* baddeleyite-type HfO2, hafnium-site titanium (TiHf), charge +1, spin 1/2, about C1 symmetry, nucleus: Hf with 7 O at 2.03 to 2.27 Å, 2.27 Å from the atom with the most spin: DFT-HSE06 (remark: hardly checked against measurements for such a metal; the isotropic part lacks core polarization) isotropic hyperfine coupling constant of ¹⁷⁷Hf -12.4 MHz, dipolar ¹⁷⁷Hf hyperfine coupling constant T (A∥ = a_iso + 2T) -0.60 MHz
* Hf1 O4 Si1 in I41/amd, oxygen-site nitrogen (NO), charge 0, spin 1/2, about Cs symmetry, nucleus: Hf with 7 O at 2.10 to 2.29 Å and 1 N at 2.16 Å, 2.16 Å from the atom with the most spin: r²SCAN on HSE06 geometries (remark: the isotropic part lacks core polarization) isotropic hyperfine coupling constant of ¹⁷⁷Hf -26.1 MHz, dipolar ¹⁷⁷Hf hyperfine coupling constant T (A∥ = a_iso + 2T) -1.26 MHz
* ordered Hf0.5Zr0.5O2 in Pc, hafnium-site iron (FeHf), polar orthorhombic phase, Hf and Zr in alternate (001) planes, charge -1, spin 5/2, about C1 symmetry, nucleus: Hf with 7 O at 2.03 to 2.30 Å, 3.71 Å from the atom with the most spin: r²SCAN on HSE06 geometries (remark: hardly checked against measurements for such a metal; the isotropic part lacks core polarization) isotropic hyperfine coupling constant of ¹⁷⁷Hf 1.55 MHz, dipolar ¹⁷⁷Hf hyperfine coupling constant T (A∥ = a_iso + 2T) 0.23 MHz